First-principles data

magnesium oxide (Fm-3m, #225), complex of a sodium atom occupying a magnesium lattice site and a nitrogen atom occupying an oxygen lattice site (NaMg–NO), charge -1, spin 1/2, about C4v symmetry, nucleus: Mg with 5 O at 2.05 to 2.11 Å and 1 N at 2.10 Å, 2.1 Å from the atom with the most spin; HSE06 (remark: the isotropic part lacks core polarization); A_iso(²⁵Mg) -12.9 MHz; ²⁵Mg axial hyperfine parameter b (A∥ = a + 2b) -2.67 MHz